## α-quartz SiO2(10-10) with 7.6 vicinal silanols per nm², etch step (*O)2Si(OH)2 + H2O(g) + H2O(g) → (*O)Si(OH)3 + *OH + H2O(g) (H2O breaking the Si-O back bond, with a second H2O as the proton's relay; once the site has reacted with 1 H2O), 1.31 nm² cell
r2SCAN+rVV10 results
remark: charges from the smooth valence density
transition-state Bader charge q of the reacting silicon atom: 3.24 e